At the optB88-vdW on rev-vdW-DF2 geometries level, an ordered monolayer of the carboxylic acid C7H6O2 (R-COOH → RCOO* + ½ H2, R = phenyl) on bare Pt(111) (4.28 molecules per nm², 2 per cell) (remark: not checked against measurements) shows an energy change per molecule on reaction of the gas with the uncoated surface (negative if energy is released) of -0.77 eV.